V in Cu at 450 K | DFT (r2SCAN) | free energy of segregation to grain boundaries -0.337 eV | segregation energy at the deepest site -0.405 eV | volume added per dissolved atom 3.911 Å³
Be-doped Cu at 400 K | DFT (r2SCAN) | free energy of segregation to grain boundaries -0.413 eV | segregation energy at the deepest site -0.595 eV | volume added per dissolved atom -2.802 Å³
I-doped Ru at 450 K | DFT (r2SCAN) | free energy of segregation to grain boundaries -1.461 eV | segregation energy at the deepest site -1.673 eV | volume added per dissolved atom 7.197 Å³
Ir-doped W at 600 K | DFT (r2SCAN) | free energy of segregation to grain boundaries -1.777 eV | segregation energy at the deepest site -2.347 eV | volume added per dissolved atom -1.354 Å³